First-principles data

[GGA-PBEsol] B20 cobalt monogermanide [P213, #198], +1.5% equibiaxial strain in (111): volume = 12 Å³/atom
[SevenNet-0 (machine-learned potential)] RuPdNi2B2 [Fmm2, #42], -0.8% equibiaxial strain in (010): volume = 10 Å³/atom
[Stillinger-Weber (force field)] ordered Cd0.2Hg0.4Zn0.4Se [R3m, #160], ordered R3m structure with 0% unlike-atom pairs: volume = 26 Å³/atom
[PET-OMat-S (machine-learned potential)] K3SbO4 [P-43n], -3% biaxial strain in the (001) plane: volume = 21 Å³/atom
[rev-vdW-DF2] ordered Ge0.5Sn0.5S1.25Se0.75 [P3m1, #156], at p = 2 GPa: volume = 21 Å³/atom
[r2SCAN+rVV10] PbH3BrClF [Pnma, #62]: volume = 21 Å³/atom
[r2SCAN+rVV10] Hf3SSe3Te2 [Cm, #8], -1.5% uniaxial deformation along [010]: volume = 27 Å³/atom
[LAK] AuCuBi2O2Se2 [P-4m2, #115]: volume = 19 Å³/atom